Computed values

1. tetragonal niobium tungsten silicide Nb2WSi2 (space group P4/mbm): PBEsol formation energy -0.56 eV/atom